DFT results

Crystal, Symmetry, Functional, "Near-Fermi-level density of states (DOS, window half-width ≈ 0.4 eV) [states/eV per atom]"
TaWMo2N4, P3m1, PBEsol, 0.675
HfNbSi8Ti4Zr2, "Pmm2, #25", AM05, 0.579